Within SevenNet-0 (machine-learned potential), V substituting for In in Nb3In [Pm-3n] (1 in 8) is found to have a ΔE_sub of 0.2 eV. Substitutional gallium on the germanium site (4-fold site) in La2Ni4AgGe3 [#21] (1 in 9) was studied in r2SCAN, where its ΔE_sub equals 0.3 eV. Within LDA, substitutional antimony on the tellurium site (next to 2 Cd and 2 Zn) in CdZn3Te4 [#115] (1 in 16) is found to have a ΔE_sub of 1.3 eV. Substitutional gold on the nickel site in Y2PtNiC [#123] (1 in 6) was studied in LDA (remark: doubtful: it includes the strain energy of another functional's geometry), where its ΔE_sub equals 1.0 eV. Substitutional zirconium on the vanadium site in CsVN2 [#227] (1 in 8) was studied in PET-OMat-S (machine-learned potential), where its ΔE_sub equals 0.1 eV. Within r2SCAN, substitutional antimony on the tellurium site (site 2 of 8) in MgCd7Te8 [#160] (1 in 24) is found to have a ΔE_sub of 1.8 eV. Substitutional sulfur on the tellurium site in In4BiTe2 [#141] (1 in 8) was studied in HSE06 (remark: doubtful: it includes the strain energy of another functional's geometry), where its ΔE_sub equals 0.0 eV. Within LDA, Ga substituting for Ca in scheelite-type CaMoO4 [I41/a] (1 in 4) (remark: doubtful: it includes the strain energy of another functional's geometry) is found to have a ΔE_sub of 6.0 eV. Substitutional magnesium on the copper site in Cs4Cu2SbBi [#38] (1 in 8) was studied in PET-OMat-S (machine-learned potential), where its ΔE_sub equals -0.1 eV. Substitutional calcium on the magnesium site in MgRuIrGe [#216] (1 in 8) was studied in TM (remark: doubtful: it includes the strain energy of another functional's geometry), where its ΔE_sub equals 1.3 eV. Substitutional nitrogen on the sulfur site in LaCu3S3 [#148] (1 in 12) was studied in r2SCAN, where its ΔE_sub equals 2.8 eV. Substitutional cobalt on the zinc site in Cu2ZnGeTe4 [#121] (1 in 4) was studied in WC (remark: doubtful: it includes the strain energy of another functional's geometry), where its ΔE_sub equals 1.4 eV. Within r2SCAN+rVV10, substitutional palladium on the iridium site in CrIr [#187] (1 in 18) is found to have a ΔE_sub of 1.0 eV. Within SevenNet-0 (machine-learned potential), Mn substituting for Cu in CoNi2Cu [P4/mmm] (1 in 8) is found to have a ΔE_sub of -0.3 eV. Within PET-MAD-S 1.6 (machine-learned potential), substitutional vanadium on the titanium site (next to 5 C and 1 N) in TiHfCN [#99] (1 in 12) is found to have a ΔE_sub of 1.4 eV. Within r2SCAN, substitutional chlorine on the oxygen site (next to 2 Ti) in Sr3NbTi2O9 [#164] (1 in 27) is found to have a ΔE_sub of 3.8 eV. Substitutional barium on the potassium site in K2NaRhH6 [#164] (1 in 12) was studied in HSE06 (remark: doubtful: it includes the strain energy of another functional's geometry), where its ΔE_sub equals 0.1 eV. Within r2SCAN+rVV10, substitutional cobalt on the osmium site in Li4OsH6 [#167] (1 in 4) is found to have a ΔE_sub of 1.2 eV. Te substituting for Br in Zr2BrCl5 [Amm2] (1 in 4) was studied in vdW-DF-cx (remark: doubtful: it includes the strain energy of another functional's geometry), where its ΔE_sub equals 1.3 eV. Within PBEsol, substitutional molybdenum on the zirconium site in Zr2S [#194] (1 in 16) is found to have a ΔE_sub of 2.0 eV. Within r2SCAN, substitutional cadmium on the indium site in Heusler HfAu2In (1 in 8) (remark: doubtful) is found to have a ΔE_sub of -0.2 eV. Substitutional niobium on the scandium site (site 2 of 3) in Sc5Ru4Rh [#123] (1 in 20) was studied in r2SCAN+SOC, where its ΔE_sub equals -0.5 eV. Substitutional zinc on the gallium site in Mo3GaSe3 [#176] (1 in 4) was studied in PBEsol (remark: doubtful), where its ΔE_sub equals 0.4 eV. Within rev-vdW-DF2, substitutional nitrogen on the selenium site in Ta2Se [#129] (1 in 8) (remark: doubtful: it includes the strain energy of another functional's geometry) is found to have a ΔE_sub of -0.5 eV. Substitutional arsenic on the phosphorus site (7-fold site) in Sc3P2 [#62] (1 in 16) was studied in HSE06 (remark: doubtful: it includes the strain energy of another functional's geometry), where its ΔE_sub equals 0.3 eV. Within PBEsol, substitutional chlorine on the oxygen site (site 2 of 2) in Y3VO6 [#148] (1 in 24) is found to have a ΔE_sub of 2.8 eV. Substitutional platinum on the silicon site (12-fold site) in C49 TiSi2 (1 in 20) was studied in r2SCAN-L (remark: doubtful: it includes the strain energy of another functional's geometry), where its ΔE_sub equals -0.1 eV. Within SevenNet-l3i5 (machine-learned potential), substitutional nitrogen on the oxygen site (next to 2 Ti) in Sr3ScTi2O9 [#164] (1 in 18) is found to have a ΔE_sub of 4.7 eV. Substitutional antimony on the selenium site (site 2 of 2) in Pb2SeTe [#10] (1 in 6) was studied in r2SCAN, where its ΔE_sub equals 1.8 eV. Within PBEsol, substitutional ruthenium on the platinum site in fluorite-type PtSn2 (1 in 8) (remark: doubtful) is found to have a ΔE_sub of 0.8 eV. Within HSE06, Zr substituting for Ti in TiCoPtAl [I-4m2] (1 in 8) is found to have a ΔE_sub of 0.4 eV. Within r2SCAN, substitutional gold on the zinc site (site 2 of 2) in MgSnZn2O4 [#8] (1 in 8) (remark: doubtful: it includes the strain energy of another functional's geometry) is found to have a ΔE_sub of 2.3 eV.